We ran r2SCAN meta-GGA on Mn_{Al} in 2H-AlN (neutral, 4 unpaired electrons) and found that its shortest Mn–N interatomic distance is 1.92 angstrom, its bond-stretching force constant k between Mn and its nearest N neighbor is 9.6 eV/Å², its 2nd to 4th shortest Mn–N interatomic distance is 1.98 angstrom and its Mn–N stretching force constant for the 2nd to 4th nearest N atoms is 6.4 eV/Å².